First-principles data

Task: estimate the PBEsol ΔSCF on HSE06 geometries result for a Hf atom (bonded to 7 O at 2.04 to 2.33 Å; 3.3 Å from the defect's centre; 0.2 Å into the amorphous HfO2 from the interface) at interstitial O (charge 0; 2.2 Å into the amorphous SiO2 from the interface) in a stack of a-HfO2 on a-SiO2 (remark: atoms' shifts narrowly missed their lab check; one small model of the interface; the frozen core made Hf's shifts 21% too large in test molecules).
Answer: core-level Hf 4f binding-energy shift (relative to the mean line inside the amorphous HfO2 without the defect) 0.77 eV, initial-state part of the Hf 4f shift (relative to the mean line inside the amorphous HfO2 without the defect) 0.66 eV and final-state (screening) part of the Hf 4f shift (relative to the mean line inside the amorphous HfO2 without the defect) 0.11 eV

Task: estimate the one-shot HSE06 on r2SCAN+rVV10 orbitals and geometries result for a free-standing (100) slab of polar orthorhombic (Pca21) HfO2 with 6 cation layers (P ∥ c, bare 1×2 surface cell (51 Å²), 1 Ce_Hf in the outermost cation layer) (remark: the same calculation in r2SCAN+rVV10 missed its lab check; includes a lasting rearrangement of the host).
Answer: segregation energy from the film's middle (negative if favorable) -0.983 eV per Ce

Q: What does r2SCAN molecular dynamics give for one impact of a neutral 15 eV Ar atom on bare Ge(100)-p(2×2) surface with asymmetric dimers (normal incidence, b = 1.00 Å and 1.57 Å to Ge atoms at 1.6 Å and 3.0 Å below the top respectively, Ts = 0 K, depth counted from the highest atom of the host, positive below) (remark: one trajectory, not a mean)?
A: The depth of the projectile (at 44 fs) is 0.51 Å, the depth of the projectile (at 56.1 fs) is 0.82 Å, the depth of the projectile (at 79.5 fs) is 0.99 Å, the depth of the projectile (at 135.7 fs) is 0.41 Å, the depth of the projectile (at 180.7 fs) is -0.99 Å and the depth of the projectile (at 210.6 fs) is -2.07 Å.

Task: estimate the hybrid DFT (HSE06) result for an In dangling bond (backed by two P and one O) near the interface of Al2O3 on In-terminated InP(001) (0.4 Å into the InP from interface 2, the lower cation-terminated (001) face of InP against Al2O3, total charge 0, reaction: In• + HCl → In-Cl + H) (remark: one path at one site in one model; the dangling bond's spin starts on another atom; the released atom ends up bonded, not free; may include a change elsewhere in the stack; not checked against measurements).
Answer: forward barrier 0.28 eV, reverse barrier 1.63 eV and reaction energy (final less initial state) -1.35 eV

Task: estimate the r2SCAN-D4/SMD//B3LYP-D4 with no outer waters result for the binding equilibrium C6H6NO6³⁻ + [Co(H2O)6]²⁺ ⇄ [Co(C6H6NO6)(H2O)2]⁻ + 4 H2O (aqueous) (ligand, in any protonation state: nitrilotriacetate) (remark: the same calculation in ωB97M-V/SMD missed its lab check; the method's mean absolute error on like measurements is 10.1 log units).
Answer: log10 of the binding constant at 25 °C 31.7

Q: What does ωB97M-V/SMD//B3LYP-D4 give for the reaction of H3O⁺(aq) with the AlP model cluster AlCl2(H2O)-PH2 that hydrolyzes the Al–P bond (extra explicit H2O: 3, etchant: 1 mol/L, reaction type: hydrolysis) (remark: this method missed its lab check; the metal has fewer neighbors than in many solids, so may react far more easily than its film; the metal may hold too few waters; ωB97M-V's barriers on metals are below measured ones)?
A: The gas-phase electronic part of the Gibbs energy barrier at 25 °C is -38.9 kJ/mol, the continuum solvation part of the Gibbs energy barrier at 25 °C is 24.1 kJ/mol, the zero-point part of the Gibbs energy barrier at 25 °C is 1.1 kJ/mol, the thermal enthalpy part of the Gibbs energy barrier at 25 °C is -5.2 kJ/mol and the entropic (-TΔS) part of the Gibbs energy barrier at 25 °C is 64.9 kJ/mol.

Task: estimate the PBEsol on r2SCAN geometries result for Os diffusion by exchange with a vacancy in Pd2Si [P-62m] (substituting for Pd, as a complex with a vacant Pd site) (remark: not checked against measurements).
Answer: solute-vacancy binding energy (positive if they attract) 0.17 eV

Task: estimate the r2SCAN on r2SCAN+rVV10 geometries result for a C atom (in C8H24GeO2SbSi2; bonded to 3 H and Si; one of 6 alike) of the adsorbed product of the step O-Ge(OMe)3* + Sb(SiMe3)3 → O-Ge(OMe)2(Sb(SiMe3)2)* + SiMe3(OMe) (earlier: Ge(OMe)4 binds at O-H and loses OMe as MeOH) on hydroxylated α-cristobalite SiO2(101) (single silanols, 4.9 OH/nm²) (at a coverage of 0.61/nm²) (remark: the product may have lower forms).
Answer: Bader charge of C (ground state) -0.76 e and range of the initial-state C 1s shifts over the like atoms (highest less lowest) 0.43 eV